Computed values

LiNbO3-type ZnTiO3 [R3c] was studied in HSE06, on the structure from r2SCAN, where its electronic contribution to the relative permittivity at the HSE06 level equals 4.97.

W₅Mo₄Re₃C₁₂ [P-6, No. 174] was studied in r2SCAN, with independent particles, where its k_film(365 nm) equals 2.61 and its film RI at 365 nm equals 3.98.

Zn3V2O8 [Cmce] was studied in DFT (r2SCAN), where its bulk modulus B equals 131 GPa. Experiment gives it a bulk modulus of 120 GPa (298 K, X-ray diffraction).

Within DFT (r2SCAN), Cu₂In₃Al [R3m, No. 160] is found to have a √⟨v_F²⟩ of 12.10 10⁵ m/s, a ħω_p,a of 7.89 eV, a ħω_p,b of 7.89 eV and a ħω_p,c of 7.54 eV.

Within DFT (r2SCAN), vanadium diphosphide (VP₂) [C2/m, No. 12] is found to have a ΔH_f of -0.66 eV atom⁻¹.

Cs₅ScWO₄(BO₃)₂ (0 0 1) [P2₁, No. 4] was studied in DFT (r2SCAN), where its surface energy γ equals 0.19 J m⁻².

Within DFT (r2SCAN), Ru₂FeSi [Fm-3m, No. 225] is found to have a volume per atom of 12.7 Å³ per atom.

Within r2SCAN+rVV10, ZnAlSbTe [R3m, No. 160] is found to have a magnetic moment of 0.00 μB/atom.

TiNiCu₃ [Cm, No. 8] was studied in DFT (r2SCAN), where its magnetic moment equals 0.00 μB/atom.

Within DFT (r2SCAN), CsKHfMoN₄ [P2₁3, No. 198] is found to have a magnetic moment of 0.00 μB/atom.

Within DFT (r2SCAN), Hf₄Ru₇As₆ [Amm2, No. 38] is found to have a bulk modulus B of 190 GPa.

LaCuO₂ [P6₃/mmc, No. 194] (temperature: 300) was studied in DFT (r2SCAN), where its κ_L,c(300 K) from DFT (r2SCAN) + phonon BTE equals 15.44 W/(m K) and its ratio of lattice thermal conductivity to coefficient of linear thermal expansion at 300 K (r2SCAN) equals 3.94 MW/m.